First-principles data

optPBE-vdW gives HgCPN in P21/m (remark: doubtful: the cell and its end members may not have kept one structure) an energy of mixing from HgCN2 and HgCP2 in the P21/c structure of -231.7 meV/atom.